DFT results

## Ca₃Ge₂P₄ (P2₁/c)
r²SCAN + spin-orbit coupling results
remark: The undoped crystal's own electrons and holes change the coefficient by 10 μV/K or more up to 10¹⁸ per cm³ at 900 K, and the second set's often at heavier doping and lower temperature too. Those values hang on the gap, and on giving electrons and holes the same relaxation time. r2SCAN usually makes a gap too narrow. HSE06 gives these bands a gap of 1.37 eV
Seebeck coefficient S of the undoped material at 600 K: -132 μV/K
Seebeck coefficient S of the undoped material at 900 K: -163 μV/K

## t-Na₃SbS₄
r2SCAN results
remark: signs depend on the cell's orientation
ionic contribution to the electro-optic coefficient r63: 1.50 pm/V
ionic contribution to the electro-optic coefficient r41: 0.00 pm/V